Simulation summary

According to r2SCAN with a full core hole, an O atom (neighbours Ga at 1.83 Å (which has 5 O), In at 2.09 Å (6 O), In at 2.18 Å (5 O)) in amorphous In-Ga-Zn oxide (In:Ga:Zn = 4:1:1) (defect-free, quenched sample 3, 1 eV broadening, energy scale calibrated to ZnO's measured peak) (remark: such values missed their lab check; a learned potential made the glass) has an onset of the O K-edge absorption (where the cross-section reaches 0.25 Mb) of 531.97 eV, a centroid of the O K-edge absorption (over 528 to 548 eV) of 538.47 eV, a peak energy of the O K-edge absorption (1st of 3 peaks) of 533.8 eV, a peak energy of the O K-edge absorption (2nd of 3 peaks) of 538.2 eV and a peak energy of the O K-edge absorption (3rd of 3 peaks) of 545.7 eV. According to r2SCAN, an In atom (bonded to 6 O; 2.45 Å from the defect) at interstitial H (charge -1; as a hydroxyl; nearest metals Zn at 2.2 Å, In at 2.5 Å, In at 2.7 Å, Ga at 3.3 Å and Ga at 3.3 Å) in In-Ga-Zn oxide (amorphous, 3:1:2 metal atomic ratio) (remark: such values missed their lab check, which had only other elements; a learned potential made the glass; the structure isn't a minimum in HSE06; it may ionize in a larger cell; metals trap two of the electrons, and in HSE06 such forms are almost never as stable as charge +1; includes a lasting rearrangement of the glass) has a quadrupole coupling C_Q of ¹¹⁵In of 294 MHz and a field-gradient asymmetry η of 0.20. At the r2SCAN+rVV10//rev-vdW-DF2 level, the reaction SiN(CH3)2* + H* → HN(CH3)2* + Si* on Si-terminated tetragonal MoSi2(112) (remark: the same calculation in rev-vdW-DF2 missed its lab check; the saddle is only one stage's, and another may be higher; DFT didn't follow the whole path) shows an activation barrier from the separately adsorbed reactants of 1.07 eV. According to HSE06 on r2SCAN geometries, an O atom (bonded to 2 Ga and 1 Zn; 3.84 Å from the defect) at interstitial H (charge -1; as a hydroxyl; nearest metals Zn at 2.3 Å, Zn at 2.5 Å, Zn at 2.6 Å, In at 2.7 Å and Ga at 3.3 Å) in a-InGaZnO4 (remark: such values missed their lab check; a learned potential made the glass; it may ionize in a larger cell; metals trap two of the electrons, and in HSE06 such forms are almost never as stable as charge +1) has a quadrupole coupling C_Q of ¹⁷O of 5.83 MHz. According to r2SCAN, an O atom (bonded to 3 In and 1 Zn; 2.74 Å from the defect) at interstitial H (charge -1; as H on metal; nearest metals In at 1.9 Å, Zn at 1.9 Å, Zn at 2.4 Å, In at 2.5 Å and Ga at 3.2 Å) in In-Ga-Zn oxide (amorphous, 5:1:6 metal atomic ratio) (remark: not checked against measurements; a learned potential made the glass; usually not the lowest form at this charge; without the cell's charged background, about 0.2 eV higher per unit of positive charge; with the core hole its sign may differ) has an initial-state O 1s binding-energy shift (relative to its element's mean in the defect-free film) of 0.34 eV and an initial-state O 1s binding-energy shift (relative to the same atom without the defect) of -0.07 eV. According to transition-state theory on r2SCAN+rVV10, aniline adsorbed on Si(110), with one H on each top Si atom (1.25 nm² cell) (remark: not checked against measurements) has a Arrhenius activation energy of molecular desorption (250 °C) of 0.38 eV, a log10 of the prefactor of molecular desorption in s⁻¹ (250 °C) of 16.5, a log10 of the rate constant of molecular desorption in s⁻¹ (150 °C) of 12.0 and a log10 of the rate constant of molecular desorption in s⁻¹ (250 °C) of 12.9. According to r2SCAN, Cl-decorated asymmetric Σ75 (3 -4 0)/(2 -11 10) GB (52.2°) in fcc Ir (lowest configuration found in the search, areal density 3.61 solute atoms/nm²) (remark: not checked against measurements; the solute changed the boundary's structure; a lower structure may exist) has a segregation energy from its most stable site in bulk Ir (negative if bound) (mean per solute atom) of -3.79 eV. According to HSE06, polar orthorhombic (Pca21) HfO2 with Al on 3.12% of the cation sites and V on 3.12% of the cation sites (stress-free, one quasi-random Hf30AlVO64 cell) (remark: not checked against measurements) has a mean optical permittivity of 4.45. According to B2GP-PLYP-D3(BJ)//ωB97X-D3(BJ), the removal of OH from gaseous TiCl(OH)3 to leave TiCl(OH)2 (remark: not checked against measurements) has a bond dissociation energy at 0 K of 4.49 eV. At the transition-state theory on r2SCAN+rVV10 level, MoCl5 adsorbed on a full inhibitor layer of methanesulfonic acid (bound by MeSO3H → CH3SO3* + ½ H2; 5.9 per nm²), less one molecule per cell, on bare molybdenum(110) (supercell area of 1.54 nm²) (remark: not checked against measurements; each molecule is taken to wait as the bound ion; the adsorbed precursor is ionized, so this holds only at about one per cell; the reference layer relaxed to a lower form; with estimated vibrations) shows a Arrhenius activation energy of molecular desorption (400 °C) of 2.75 eV, a log10 of the prefactor of molecular desorption in s⁻¹ (400 °C) of 16.8, a log10 of the rate constant of molecular desorption in s⁻¹ (250 °C) of -9.7, a log10 of the rate constant of molecular desorption in s⁻¹ (400 °C) of -3.7 and a log10 of the rate constant of molecular desorption in s⁻¹ (550 °C) of 0.0. At the PBE0-D3(BJ) level, gaseous Ti(NMe2)4(SMe2) shows a dipole moment of 1.26 D, a HOMO energy of -5.67 eV, a theoretical HOMO-LUMO gap of 5.32 eV, a zero-point energy of 1058.2 kJ/mol, a standard entropy at 298 K of 738 J/(mol K) and a harmonic wavenumber of the strongest infrared band of 2966 cm-1. According to HSE06 ΔSCF on r2SCAN+rVV10 geometries, a Si atom (bonded to H and 3 N) of intact adsorbed SiH(NMe2)3 on AlN(10-10) (clean surface) (adsorbate coverage of 1.08 per nm²) (remark: not checked against measurements; at best metastable, as a reacted form is lower) has a core-level Si 2p3/2 binding-energy shift (relative to Si bonded to H and 3 N in gaseous SiH(NMe2)3) of 1.45 eV. At the r2SCAN level, a Zn-for-Si substitution in zinc blende SiGe (ordered alloy, lowest-energy configuration for each charge state) (remark: not checked against measurements) shows a transition level above valence band (0/-1) of 0.04 eV, a pressure coefficient of the transition level's height above the valence band (0/-1) of -2 meV/GPa and a pressure coefficient of the transition level's depth below the conduction band (0/-1) of -16 meV/GPa. According to r2SCAN-D4/SMD//B3LYP-D4 with no outer waters, CH5N binding to [Cu(H2O)6]²⁺ in water (giving [Cu(CH5N)(H2O)5]²⁺ + H2O) (ligand, in any protonation state: methylamine) (remark: the same calculation in ωB97M-V/SMD missed its lab check; the method's mean absolute error on like measurements is 8.8 log units) has a log10 of the binding constant at 25 °C of 8.7. According to PBEsol, polar orthorhombic ZrO2 with Ti substituting for 6.25% of the cations ((001) film with εxx = εyy = -1% in the film plane, one Zr30Ti2O64 SQS supercell, homogeneous reversal, former spacer layers carrying the polarization afterwards and former polar layers acting as spacers) (remark: not checked against measurements) has a switching barrier of 41.9 meV per formula unit, an energy of the reversed state relative to the start, with the dopants left in place of 0.0 meV per formula unit and a spontaneous polarization (half the charge switched along c) of 58.0 μC/cm². At the RPBE//r2SCAN+rVV10 level, the reaction OH(surface) + 1/2 Br2(g) → Br(surface) + 1/2 O2(g) + 1/2 H2(g) on hydroxylated anatase TiO2(001) [4.7 terminal OH nm⁻², 1.6 OH nm⁻² → Br] (cell area 1.28 nm²) (remark: not checked against measurements; a rebuilt layer, which a real surface needn't reach) shows a mean reaction energy (from zero up to this coverage) of 1.87 eV. At the r2SCAN-D4/SMD//B3LYP-D4 with no outer waters level, the aqueous conversion of [VOCl2(OH)(H2O)2] (distorted octahedral, singlet) to [VOCl2(OH)(H2O)] (square pyramidal, singlet) (any H2O consumed or released counted as liquid water) (remark: not checked against measurements) shows a standard Gibbs energy change at 25 °C of 7.7 kJ/mol. At the r2SCAN level, gallium arsenide (GaAs) in F-43m, cubic (under [210] uniaxial tensile stress) shows a true tensile stress (at 1% tensile strain) of 1.05 GPa, a true tensile stress (at 2.5% tensile strain) of 2.61 GPa, a true tensile stress (at 5% tensile strain) of 5.10 GPa, a true tensile stress (at 7.5% tensile strain) of 7.32 GPa, a true tensile stress (at 10% tensile strain) of 9.30 GPa and a true tensile stress (at 12.5% tensile strain) of 11.0 GPa. At the r2SCAN+rVV10 level, Ta on Mo's site beside an adatom of H in free-standing monolayer 2H-MoTe2 (remark: the same atoms are lower as another defect; not checked against measurements) shows a binding energy (positive if they attract) (between neutral defects) of 1.11 eV. According to HSE06 on r2SCAN geometries, a Ga atom (bonded to 4 O at 1.82 to 1.91 Å) in Ga-Zn-O in the amorphous phase (Ga:Zn at. ratio 1:5) (quenched sample no. 1, free of defects) (remark: such values missed their lab check; a learned potential made the glass) has a quadrupole coupling C_Q of ⁷¹Ga of 18.4 MHz. At the r2SCAN+rVV10 level, atomic F on H/Ge(110) with a single H bonded to each top Ge atom (0.74 adsorbates per nm²) (remark: at best metastable, as a reacted form is lower in r2SCAN+rVV10; a bond of the surface opens) shows a net Bader charge on the adsorbate of -0.73 e, a vacuum level shift on adsorption of 0.47 eV and a magnitude of the adsorbate's Hirshfeld spin moment of 0.02 μB. At the CCSD(T)//ωB97X-D3(BJ) level, the electron-attachment-induced fragmentation of vapor-phase SiHCl2I into SiHCl2⁻ and neutral I (remark: not checked against measurements) shows a thermochemical threshold energy at 0 K of 0.77 eV. At the PBE0-D3(BJ) on r2SCAN+rVV10 geometries level, one Xe atom in densified amorphous SiO2 network (lowest-energy interstitial site of one cell, centre 2.69 Å from the nearest pristine host atom, shortest contact with the host Xe···O 3.01 Å) (remark: not checked against measurements; the glass is a bond-switching model) shows a solution energy (from the free gas, negative if bound) of 0.67 eV. At the r2SCAN on r2SCAN+rVV10 geometries level, one He atom in Ga2O3 (amorphous) (in the ring of 5 Ga and 5 O forming one cell's limiting constriction, whose centre lies 1.7 Å from the nearest atom of the undistorted network, shortest contact 1.98 Å for He···O) (remark: not checked against measurements; a learned potential made the glass) shows a barrier to permeation (highest point of the easiest path through the glass, relative to the free gas) of 1.25 eV and a barrier to diffusion (highest point of the easiest path through the glass, relative to the lowest site) of 0.99 eV.